- aqueous conversion of [HfF3(OH)(H2O)2] (octahedral, singlet) to [HfF3(OH)(H2O)4] (dodecahedral, singlet), mass-balanced with liquid-phase water: ωB97M-V/SMD//B3LYP-D4 with no outer waters (remark: not checked against measurements) standard Gibbs energy difference (products − reactants) at 25 °C 34.1 kJ mol⁻¹
- the aqueous conversion of [Cu(HO2)(H2O)4]⁺ (square pyramidal, doublet, ligand bound by 1 O, protonated at O) to [Cu(HO2)(H2O)5]⁺ (octahedral, doublet, ligand bound by 1 O, protonated at O), balanced by liquid water; ligand, in any protonation state: peroxide: PBE0-D3(BJ)/SMD//B3LYP-D4 with no outer waters (remark: not checked against measurements) standard Gibbs energy difference (products − reactants) at 25 °C 9.0 kJ mol⁻¹
- aqueous conversion of [In(C2H7NO)(H2O)4]³⁺ (octahedral, singlet, ligand bound by 1 alcohol OH and 1 amine N, protonated at coordinated alcohol O) to [In(C2H7NO)(H2O)5]³⁺ (octahedral, singlet, ligand bound by 1 amine N, protonated at alcohol O), balanced by liquid water; ligand, in any protonation state: ethanolamine: LC-ωPBE-D3(BJ)/SMD//B3LYP-D4 with no outer waters (remark: not checked against measurements) standard Gibbs energy difference (products − reactants) at 25 °C 18.2 kJ mol⁻¹
- aqueous conversion of [Ce(H2PO4)(OH)(H2O)6]²⁺ (dodecahedral, singlet, ligand bound by 1 phosphoryl O, protonated at phosphoryl O ×2) to [Ce(H2PO4)(OH)(H2O)5]²⁺ (square antiprismatic, singlet, ligand bound by 2 phosphoryl O, protonated at phosphoryl O ×2), balanced by liquid water; ligand, in any protonation state: phosphate: ωB97M-V/SMD//B3LYP-D4 with no outer waters (remark: not checked against measurements) standard Gibbs energy difference (products − reactants) at 25 °C 1.5 kJ mol⁻¹
- aqueous conversion of [MoO2(C6H5O2)2] (distorted octahedral, singlet, ligand bound by 2 phenolic O and 2 phenolic OH, protonated at coordinated phenolic O ×2) to [MoO2(C6H5O2)(C6H6O2)(OH)] (octahedral, singlet, ligand bound by 1 phenolic O and 2 phenolic OH, protonated at coordinated phenolic O ×2 and phenolic O), balanced by liquid water; ligand, in any protonation state: catecholate: r2SCAN-D4/SMD//B3LYP-D4 with no outer waters (remark: not checked against measurements) standard Gibbs energy difference (products − reactants) at 25 °C 18.9 kJ mol⁻¹
- aqueous conversion of [MoO2(C2H2O3)(OH)(H2O)]⁻ (distorted octahedral, singlet, ligand bound by 1 alcohol O and 1 carboxyl O) to [MoO3(C2H3O3)(H2O)]⁻ (octahedral, singlet, ligand bound by 1 alcohol OH and 1 carboxyl O, protonated at coordinated alcohol O), balanced by liquid water; ligand, in any protonation state: glycolate: LC-ωPBE-D3(BJ)/SMD//B3LYP-D4 with no outer waters (remark: not checked against measurements) standard Gibbs energy difference (products − reactants) at 25 °C 24.8 kJ mol⁻¹
- aqueous conversion of [Bi(HO2)2(H2O)4]⁺ (roughly octahedral, singlet, ligand bound by 2 O, protonated at O ×2) to [Bi(HO2)2(H2O)3]⁺ (square pyramidal, singlet, ligand bound by 2 O, protonated at O ×2), balanced by liquid water; ligand, in any protonation state: peroxide: r2SCAN-D4/SMD//B3LYP-D4 with no outer waters (remark: not checked against measurements) standard Gibbs energy difference (products − reactants) at 25 °C 1.2 kJ mol⁻¹
- aqueous conversion of [Ta(HPO4)(OH)4(H2O)]⁻ (octahedral, singlet, ligand bound by 1 phosphoryl O, protonated at phosphoryl O) to [Ta(HPO4)(OH)4]⁻ (octahedral, singlet, ligand bound by 2 phosphoryl O, protonated at phosphoryl O), balanced by liquid water; ligand, in any protonation state: phosphate: LC-ωPBE-D3(BJ)/SMD//B3LYP-D4 with no outer waters (remark: not checked against measurements) standard Gibbs energy difference (products − reactants) at 25 °C -1.4 kJ mol⁻¹
- aqueous conversion of [MnCl2(H2O)4] (octahedral, sextet) to [MnCl2(H2O)3] (trigonal bipyramidal, sextet), mass-balanced with liquid-phase water: r2SCAN-D4/SMD//B3LYP-D4 with no outer waters (remark: not checked against measurements) standard Gibbs energy difference (products − reactants) at 25 °C -0.4 kJ mol⁻¹
- aqueous conversion of [HfF5(H2O)2]⁻ (pentagonal bipyramidal, singlet) to [HfF5(H2O)]⁻ (octahedral, singlet), mass-balanced with liquid-phase water: PBE0-D3(BJ)/SMD//B3LYP-D4 with no outer waters (remark: not checked against measurements) standard Gibbs energy difference (products − reactants) at 25 °C -25.7 kJ mol⁻¹
- aqueous conversion of [Zn(C3H10N2)(H2O)4]²⁺ (octahedral, singlet, ligand bound by 2 amine N) to [Zn(C3H10N2)(H2O)3]²⁺ (square pyramidal, singlet, ligand bound by 2 amine N), balanced by liquid water; ligand, in any protonation state: 1,3-diaminopropane: ωB97M-V/SMD//B3LYP-D4 with 12 explicit outer waters and a learned potential's vibrations (remark: not checked against measurements; unsure by about 10 kJ/mol) standard Gibbs energy difference (products − reactants) at 25 °C 7.0 kJ mol⁻¹
- aqueous conversion of [Co(C6H4O2)(OH)(H2O)]⁻ (distorted tetrahedral, quartet, ligand bound by 2 phenolic O) to [Co(C6H5O2)(OH)2(H2O)]⁻ (tetrahedral, quartet, ligand bound by 1 phenolic O, protonated at phenolic O), balanced by liquid water; ligand, in any protonation state: catecholate: LC-ωPBE-D3(BJ)/SMD//B3LYP-D4 with no outer waters (remark: not checked against measurements) standard Gibbs energy difference (products − reactants) at 25 °C 32.5 kJ mol⁻¹